Computed values

| formula | symmetry | case | theory | remark | calculated E_g [eV] |
|---|---|---|---|---|---|
| GdB2 (gadolinium diboride) | - | (11-20)-cut slab, thickness of about 8 Å, with substitution of the outermost Gd by Sc | HISS | - | 0.00 |
| ordered Cu2MgSi0.5Ge0.5Se2S2 | Amm2 | - | HSE06 | - | 1.91 |
| Pb2CdS3 | Imm2 | (100) face, 10.6 Å thick film | PBEsol | - | 0.29 |
| Sr3Ca3HfO8 | C2/m | - | r2SCAN | - | 4.39 |
| Pd5AuCu8 | Amm2 | - | PBEsol | doubtful: it relaxed to a cell whose proportions differ from the given one's by over 8% | 0.00 |
| Ni3Cu2Ga | P-3m1 | (10-10) face, 10.3 Å thick film | HSE06 | - | 0.00 |
| KSnH | Ama2 | (100) face, 14.0 Å thick film | SCAN | - | 0.27 |
| Ca2Pd6Ge3 | P-62m | - | HSE06 | - | 0.00 |
| LiBa2AgP2 | P-6m2 | (11-20) face, 11.1 Å thick film | PBEsol | - | 0.58 |
| Cs4RhO4 | I4/m | (100) surface, 8.6 Å film | WC | not the ground state | 0.42 |
| Ta2SnO6 | C2/m | (010) face, 7.7 Å thick film | r2SCAN | - | 2.91 |
| ordered AlAs0.5Sb0.5 | P3m1 | (11-20) face, 10.4 Å thick film | HSE12 | - | 1.88 |
| TiHf5Zr3 | P-62m | - | HSE06 | - | 0.00 |
| In2S2Se | C2/c | - | HSE06 | - | 0.88 |
| Nb8Pt | I4/mmm | (110) face, 13.7 Å thick film | HSE06 | - | 0.00 |
| RhAg2Zn5 | I4/mmm | (100) surface, 7.8 Å film | HSE06 | - | 0.00 |
| Hf2ZrSnS8 | C2/m | 2D form, 3L | LDA | - | 0.73 |
| Ba4Cu4TeSSe4 | P-1 | - | HSE06 | - | 1.83 |
| Cr4SnS8 | F-43m | - | r2SCAN | - | 0.00 |
| Ti3Pt2PdZn2Al | Amm2 | (010) face, 6.4 Å thick film | HSE06 | - | 0.00 |
| BaAg2Al2 | I4/mmm | (100) surface, 8.9 Å film | r2SCAN | - | 0.00 |
| Be4Sn4P6BiSb | P1 | - | HSE06 | - | 0.82 |
| Cr2PdTe6 | P-31m | 2D form, thickness 1 layer | MS-B86bl | - | 0.00 |
| Ga2TeS | P-3m1 | - | HSE06+D3 | - | 1.53 |